Computed values

r²SCAN predicts that tetragonal K4RuO4 (potassium ruthenium oxide) (space group I4/m, tetragonal) has a mean Bader charge on potassium atoms of 0.82 e, a mean Bader charge on ruthenium atoms of 1.38 e and a mean Bader charge on oxygen atoms of -1.16 e.
r²SCAN predicts that GdScSi (space group I4/mmm) has a maximum ρλ over the transport axes of 66.6 ×10⁻¹⁶ Ω m² and a transport spin polarization Pt of 60 %.